Calculated properties

At the r2SCAN level, CaMg11Al in C2/m shows an energy of formation of -0.03 eV/atom. According to r2SCAN, TiRhPtCu in Pmmm has an energy of formation of -0.72 eV/atom. At the r2SCAN level, Sc4AgZn3 in P4/mmm shows an energy of formation of -0.37 eV/atom. According to r2SCAN, MgAg2Ga6 in P6/mmm has an energy of formation of 0.08 eV/atom. According to r2SCAN+rVV10, Rb2GeTeS2 in C2/m has an energy of formation of -1.00 eV/atom. According to r2SCAN+rVV10, LuMnInSe3 in Cmcm has an energy of formation of -1.23 eV/atom. At the r2SCAN+rVV10 level, Rb2AgSbCl6 in P21/c shows an energy of formation of -1.53 eV/atom. According to r2SCAN+U, AcMgPuO6 in P312 has an energy of formation of -2.93 eV/atom. According to r2SCAN, Ti2V4C3S3 in C2/c has an energy of formation of -1.05 eV/atom. According to r2SCAN+rVV10, Na3Bi2ScTe6 in C2/m has an energy of formation of -0.89 eV/atom. According to r2SCAN, Co8Zn in I4/mmm has an energy of formation of 0.02 eV/atom. At the r2SCAN level, Na6BeO4 in P63mc shows an energy of formation of -1.66 eV/atom. According to r2SCAN, Ta2Mo3 in I4/mmm has an energy of formation of -0.20 eV/atom. At the r2SCAN+rVV10 level, HgSn4Se8 in R-3m shows an energy of formation of -0.39 eV/atom. According to r2SCAN, LaSc2Au4Al in R-3m has an energy of formation of -0.78 eV/atom. In experiments on Pr2(CO3)3 (phase not stated), the formation enthalpy is -768 kcal/mol (single crystal, 298 K). At the r2SCAN level, Pr2(CO3)3 in I213 shows an energy of formation of -2.41 eV/atom.